First-principles data

ordered Hf0.5Ti0.5N (P-6m2) by DFT (LDA) -> cell volume per atom 10 Å³ per atom
cubic perovskite barium metastannate by DFT-PBEsol -> cell length a 4.122 Å, D_calc 7.209 g/cm3, mean distance to the closest neighbouring atom 2.232 Å, mean bond length at the Sn site for 6-fold coordination 2.061 Å; vs measured: a = 4.119 Å (cubic perovskite), density = 7.23 g/cm³ (calculated from lattice parameter)
As2CoMnP2 (P2/m), (1,1) superlattice by SCAN -> DOS within ~0.4 eV of E_F 0.221 states/eV per atom, spin polarisation near the Fermi level -58.68 %, largest single-site spin moment (m_max) 0.818 μ_B
MoSeTe, sheet, two layers, parallel, Te over a hollow by DFT-HSE06 -> theoretical direct band gap 1.243 eV
ordered Sn0.75Si0.125Ge0.125 (P-4m2), (1,1) superlattice by DFT-PBEsol -> θ_D from elastic constants 229.6 K
cadmium dichloride, atomically thin sheet, double layer, interlayer rotation 180°, Cl–Cl eclipsed across the interface by DFT (LDA) -> theoretical VBM–CBM gap 3.5 eV
S2SeZn3 (R3) by PET-MAD-S 1.6 (machine-learned potential) -> cell volume per atom 21 Å³ per atom
Ge4S3Se4Te (P3m1) by rev-vdW-DF2 -> cell volume per atom 22 Å³ per atom